Simulation summary

SrLa$_{2}$GaN (P4/mmm, no. 123) by r2SCAN+rVV10 → D(E$_{F}$) 0.53 per eV per atom
Mg$_{4}$NiRh (P4/mmm, no. 123) by r²SCAN → D(E$_{F}$) 0.35 per eV per atom
CaLa$_{2}$Pd$_{4}$Ga$_{2}$ (C2/m, no. 12) by r²SCAN → D(E$_{F}$) 0.61 per eV per atom
TaWS$_{4}$ (Cmm2, no. 35) by r2SCAN+rVV10 → D(E$_{F}$) 0.33 per eV per atom
Ni$_{5}$Te (C2/m, no. 12) by r²SCAN → D(E$_{F}$) 0.93 per eV per atom
CuV$_{6}$O$_{15}$ (P-1, no. 2) by r2SCAN+U → D(E$_{F}$) 0.21 per eV per atom
La$_{2}$YRhPd$_{2}$Sn$_{3}$ (Amm2, no. 38) by r²SCAN → D(E$_{F}$) 0.36 per eV per atom
Y2Ni3CuSi4 (P-4m2) by r²SCAN → D(E$_{F}$) 0.35 per eV per atom
ScTiCu$_{4}$Al$_{2}$ (I4$_{1}$/amd, no. 141) by r²SCAN → D(E$_{F}$) 0.27 per eV per atom
MnAgZn$_{4}$ (P4/mmm, no. 123) by r²SCAN → D(E$_{F}$) 0.33 per eV per atom
CsRh$_{5}$Te$_{8}$ (C2/m, no. 12) by r2SCAN+rVV10 → D(E$_{F}$) 0.34 per eV per atom
ZrPdPt$_{4}$ (C2/m, no. 12) by r²SCAN → D(E$_{F}$) 0.56 per eV per atom
Ce$_{2}$Pb$_{3}$Bi$_{3}$ (Pmmm, no. 47) by r2SCAN+rVV10 → D(E$_{F}$) 0.73 per eV per atom
NbPd$_{6}$Pt$_{2}$ (C2/m, no. 12) by r²SCAN → D(E$_{F}$) 0.71 per eV per atom
Cs$_{3}$As$_{2}$ (C2/c, no. 15) by r2SCAN+rVV10 → D(E$_{F}$) 0.47 per eV per atom
MgAu$_{6}$Ge$_{2}$ (C2/m, no. 12) by r²SCAN → D(E$_{F}$) 0.27 per eV per atom
Nb$_{14}$IrPd (Cmmm, no. 65) by r²SCAN → D(E$_{F}$) 0.91 per eV per atom
CaPdAl (Pbcm) by r²SCAN → D(E$_{F}$) 0.37 per eV per atom
LuNiP (P6$_{3}$/mmc, no. 194) by r²SCAN → D(E$_{F}$) 0.38 per eV per atom
ScFe$_{4}$In (F-43m, no. 216) by r²SCAN → D(E$_{F}$) 0.84 per eV per atom
CaMg4 (Immm) by r²SCAN → D(E$_{F}$) 0.55 per eV per atom
Mg$_{2}$Cu$_{2}$Zn (C2/c, no. 15) by r²SCAN → D(E$_{F}$) 0.29 per eV per atom
Cu2MgAlS4 (I-42m) by r²SCAN → D(E$_{F}$) 0.47 per eV per atom
Cs$_{3}$Ag$_{2}$LaF$_{9}$ (P-3m1, no. 164) by r²SCAN → D(E$_{F}$) 0.21 per eV per atom